DFT results

The (101̄0) surface of cesium hexafluoroplatinate(IV) [P3̄m1] (d_slab = 10.7 Å) was studied in HSEsol, where its electron affinity equals 2.04 eV.
The (110) surface of Ba₂Zr₃O₈ [C2/m] (d_slab = 5.7 Å) was studied in PBEsol, where its electron affinity equals 1.62 eV.
The (110) surface of SnGe2 [Cmcm] (8.2 Å film, hydrogen-capped) was studied in LDA, where its electron affinity equals 3.80 eV.
The (100) surface of ScAsS [P4/nmm] (d_slab = 10.9 Å) was studied in r2SCAN+D3(BJ)-ATM, where its electron affinity equals 4.37 eV.
Within r2SCAN, the (010) surface of LaTl₅Te₄ [C2/m] (d_slab = 4.6 Å) is found to have an electron affinity of 3.17 eV.
Within HSE06, the (001) surface of potassium tetraiodoaurate [P2₁/c] (d_slab = 6.8 Å) is found to have an electron affinity of 4.69 eV.
Within SCAN+rVV10, a 2D slab of Mo₂SSeTe₂ [Cm] (1-layer slab) (remark: doubtful) is found to have an electron affinity of 3.85 eV.
Within HSE06, the (112̄0) surface of Sr₂AsI [R3̄m] (d_slab = 4.6 Å) is found to have an electron affinity of 2.11 eV.
Within r2SCAN, a 2D slab of CaGe₂P₂ [R3̄m] (1-layer slab) is found to have an electron affinity of 3.77 eV.
The (101̄0) surface of BaV₂CoO₈ [P3̄] (d_slab = 13.4 Å) was studied in r2SCAN, where its electron affinity equals 6.70 eV.
Within mTASK, the (100) surface of BaAu2P4 [Fddd] (4.9 Å film) is found to have an electron affinity of 2.76 eV.
The (112̄0) surface of Pb₃SnO₆ [R3̄] (d_slab = 8.9 Å) was studied in PBEsol, where its electron affinity equals 4.59 eV.
A slab cut parallel to the (100) plane of AlB₂P₂As (thickness ≈ 9 Å, indices referred to the ordered cell) was studied in HISS, where its electron affinity equals 5.01 eV.
The (110) surface of HfNH [F4̄3m] (d_slab = 5.2 Å) was studied in TASK, where its electron affinity equals 2.18 eV.
A 2D slab of InGaSe₃ [C2/m] (1-layer slab) was studied in PBEsol+D3(BJ), where its electron affinity equals 4.89 eV.
Within r2SCAN+D3(BJ), a 2D slab of lutetium oxybromide [R3̄m] (2L) is found to have an electron affinity of 3.20 eV.